{"formula": "amorphous SiO₂ surface with 4.1 OH groups per nm²", "case": "band of the O-H stretch of hydrogen-bonded OH bonded to Si (one mode per cell) at the reacting site before the step O-H* + O-HfBr3* → (O)2HfBr2* + HBr (earlier: HfBr4 binds at O-H and loses Br as HBr), cell area 1.5 nm²", "xc": "r2SCAN+rVV10", "remark": "such values missed their lab check in r2SCAN+rVV10; one small patch, and a learned potential made the glass; rough for a hydrogen-bonded group", "anharmonic vibrational frequency in the Morse approximation [cm^-1]": 3281}